1. dissociation of adsorbed SiH3CH3 into adsorbed CH3 and SiH3 on the Si-terminated (112) surface of tetragonal MoSi2 carrying 16.9 Si adatoms per nm², A = 1.24 nm²: rev-vdW-DF2 (remark: the layer has a lower arrangement that the search missed; the surface itself rearranges; counts from the reactant's rearranged layer; the top may be too high, as its layer is in a higher form than the reactant's) C-Si bond length in the transition state (breaking bond) 2.16 angstrom, magnitude of the TS imaginary frequency with the slab atoms held fixed 254 cm-1, net charge on the adsorbate at the saddle point (Bader partitioning) -0.11 e, ZPVE correction to the forward barrier height -0.03 eV
2. scission of surface-bound SiCl2CH2CHCH2 into surface-bound CH2CHCH2 and SiCl2 on the Co/Si termination of CoSi2(110): rev-vdW-DF2 C-Si bond length in the transition state (breaking bond) 2.74 angstrom, magnitude of the TS imaginary frequency with the slab atoms held fixed 44 cm-1, net charge on the adsorbate at the saddle point (Bader partitioning) -1.27 e, ZPVE correction to the forward barrier height -0.04 eV
3. reaction SiH3CH3* → CH3* + SiH3* on Ru/Si-terminated CsCl-type RuSi(110) precovered with 3.1 PF3 per nm², A = 0.97 nm²: rev-vdW-DF2 (remark: the surface itself rearranges) C-Si bond length in the transition state (breaking bond) 2.35 angstrom, magnitude of the TS imaginary frequency with the slab atoms held fixed 129 cm-1, net charge on the adsorbate at the saddle point (Bader partitioning) -0.03 e, ZPVE correction to the forward barrier height -0.06 eV